| compound | space group | method | result |
|---|---|---|---|
| CoMoO3(SeO3)·H2O | P-1 | r²SCAN+U | electrons per atom (filled shells, Co 3d) 7.1; band centre from the valence band top (filled shells, Co 3d) -2.22 eV; electrons per atom (filled shells, Mo 4d) 3.3; band centre from the valence band top (filled shells, Mo 4d) -4.67 eV; electrons per atom (filled shells, H 1s) 0.4; band centre from the valence band top (filled shells, H 1s) -7.50 eV |
| orthorhombic Mo2CrSi6 (molybdenum chromium silicide) | C222 | r2SCAN meta-GGA | r2SCAN gap without the coupling 0.22 eV |
| rhombohedral YMn4S8 (yttrium manganese sulfide) | R-3m | r2SCAN meta-GGA | shear modulus 26.5 GPa; Young's modulus 67.6 GPa; Poisson ratio 0.28; density 3.44 g/cm³; hydrostatic bulk modulus 49.4 GPa; universal anisotropy index 0.14 |
| LaSc2Ru | P4/mmm | r2SCAN meta-GGA | field gradient Vzz (La) -18.3 ×10²¹ V/m²; field gradient's asymmetry (La) 0.00; quadrupole coupling size (La) 91.2 MHz; highest NQR line (La) 19.5 MHz; field gradient Vzz (Sc) 0.14 ×10²¹ V/m²; field gradient's asymmetry (Sc) 0.00 |
| rhombohedral RaNi3V2O8(OH)2 | R-3m | r²SCAN+U | largest spin moment within a sphere 1.67 μB |
| monoclinic La2GeSe | C2/c | HSE06 hybrid DFT | calculated band gap 0.0 eV |
| hexagonal MgRh3B2 (magnesium rhodium boride) | P6/mmm | r2SCAN meta-GGA | absorption of a small sphere in water (400 to 700 nm) 19 μm²/μm³; absorption of a small sphere in water (700 to 1350 nm) 6.1 μm²/μm³ |
| monoclinic U2Re2C3 (uranium rhenium carbide) | C2/m | r2SCAN meta-GGA | sizes of spin moments (with spin-orbit coupling, U) 1.35 μB |